formula & symmetry & functional & total magnetic moment per atom [μ_B/atom] \\
\hline
CdPSe$_2$S & C2/m & HSE06+D3 & 0.00 \\
Zr3Cu4Si2 & P-62m & DFT (r2SCAN) & 0.00 \\
Y2ZrO5 & C2/c & DFT (r2SCAN) & 0.00 \\
Rb2K2OBr2 & I4/mmm & r2SCAN+rVV10 & 0.00 \\